| Compound | Symmetry | Theory | Cl-site bond length averaged over the 2 nearest neighbours [Å] |
|---|---|---|---|
| TeAsCl | C2/m | HSE06+D3 | 2.750 |